Computed values

Formula	Symmetry	Case	Method	Remark	Result
AuV₄SiC₂(11-20)	P-6m2	5.8 Å slab	rMS-RPBEl	-	work function 3.91 eV
NbTiZrScC₄	Imma	-	PBEsol	-	cell volume per atom 11.4 Å3/atom
Al₂Zn₄Sc₃(001)	C2/m	14.5 Å slab	PBEsol	-	mean density of states in a window of roughly ±0.2 eV centred on EF 0.584 states/eV per atom
H₈Mn₄P₄SO₁₉	P1	-	r²SCANh	not the ground state	calculated largest Eg near the Fermi energy 2.095 eV; calculated E_gap (HOMO-LUMO) 2.095 eV; highest spin moment of any atom 3.836 Bohr magnetons
Cd₂GeAs₄	Pnma	vanadium incorporated on the Cd sublattice, site fraction 1/8	HSE06	-	net spin magnetization integrated over the cell 3 Bohr magnetons; highest spin moment of any atom 2.598 Bohr magnetons
AlBaSiF(101)	P4/nmm	11.5 Å slab	r²SCAN+SOC	doubtful: it includes the strain energy of another functional's geometry	E_surf 0.67 J m⁻²
Al₇Au	Fm-3m	neutral Va_{Au}, Au-rich limit, 64-atom supercell	r²SCAN-L	doubtful: it includes the strain energy of another functional's geometry	E_form 1.06 eV
Al₂ZnCu₄Sc	P4/mmm	-	LDA	-	mean density of states in a window of roughly ±0.4 eV centred on EF 0.384 states/eV per atom
CaB₂C₂(100)	I4/mcm	5.3 Å slab	HSE06	-	E_surf 2.47 J m⁻²
413 MAX phase AlTi₄N₃	-	In_{Al}, dopant: In, 12.5%	PBEsol	-	calculated E_gap (HOMO-LUMO) 0.000 eV
ordered Ge₂.₅Si₄.₅C	Pmm2	-	HSE06	-	mean density of states in a window of roughly ±0.4 eV centred on EF 0.011 states/eV per atom
Ag₄Au₅Pt(110)	P4/mmm	8.1 Å slab	r2SCAN	-	E_surf 1.16 J m⁻²
IrNi3Pd2	Amm2	-	PET-OMat-S (machine-learned potential)	-	cell volume per atom 13.2 Å3/atom
Ni₃PdGeSi(11-20)	P3m1	4.0 Å slab	HSE06	-	mean density of states in a window of roughly ±0.2 eV centred on EF 0.656 states/eV per atom
Y4CTe2	P-1	Si substituting for C, 1 in 5	PBEsol	-	mean density of states in a window of roughly ±0.4 eV centred on EF 0.662 states/eV per atom
MnIr2Al4	R-3m	(0001) surface, 20.1 Å film	r2SCAN	-	work function 4.13 eV
BiInSe3	Pnma	-	SevenNet-0 (machine-learned potential)	-	formation enthalpy -0.46 eV per atom
Ag2CdSiS4	Pmn21	-	PBEsol	-	cell volume per atom 21.5 Å3/atom
Al₅Ni(110)	P4/mmm	7.9 Å slab	r²SCAN+rVV10	-	work function 4.54 eV
ordered Hf₁.₅Zr₀.₅CN(11-20)	R3m	8.1 Å slab	vdW-DF-cx	-	calculated band gap Eg 0.00 eV
Ti₂TaO₆(11-20)	P-31m	5.0 Å slab	HSE12s	doubtful: this k-mesh is coarse for a metal	conduction band minimum below the vacuum level 4.00 eV
Ni₂CsF₆	I4₁/amd	neutral Va_{Cs}, 36-atom simulation cell, with respect to the elemental phases	PBEsol	-	E_form 4.76 eV
ordered Hf₀.₅Ti₁.₅CN	R3m	-	r²SCAN+SOC	-	calculated band gap Eg 0.00 eV
AgAlS2	Pna21	(100) surface, 9.9 Å film	OFR2	-	ionization potential 5.89 eV
BeZnTe2	P-4m2	neutral H interstitial, 32-atom cell	MS-B86bl	-	net spin magnetization integrated over the cell 1 Bohr magnetons; highest spin moment of any atom 0.288 Bohr magnetons
Pd₂FeO₆	P-31m	nanosheet, number of layers: 3	r2SCAN	-	net magnetization 0.44 μB/atom
IrNbMg₂(110)	F-43m	4.5 Å slab	N12	-	calculated band gap Eg 0.00 eV
ordered Cd₀.₅Zn₀.₅Se₀.₇₅Te₀.₂₅(11-20)	R3m	4.2 Å slab	HSE06	-	average distance from each atom to its closest neighbor 2.486 Å; film thickness (nucleus to nucleus) 2.669 Å; closest atom–atom distance 2.384 Å
Ni₂SrF₆	P-31m	-	PBEsol	-	bulk modulus K 78 GPa
ordered Ta₀.₅Nb₀.₅MoCo₅Al	Imm2	-	r²SCAN+rVV10	-	mean density of states in a window of roughly ±0.4 eV centred on EF 0.800 states/eV per atom; excess enthalpy over a mechanical mixture of Amm2 TaMoCo₅Al and Amm2 NbMoCo₅Al 0.106 meV atom⁻¹
ScHfNi	Pnma	(001) surface, 3.8 Å film	r2SCAN	-	average distance from each atom to its closest neighbor 2.428 Å; film thickness (nucleus to nucleus) 2.400 Å; closest atom–atom distance 2.410 Å
La₃PSe₂	Immm	neutral Va_{P}, 30-atom simulation cell, with respect to the elemental phases	PBEsol	-	E_form 3.97 eV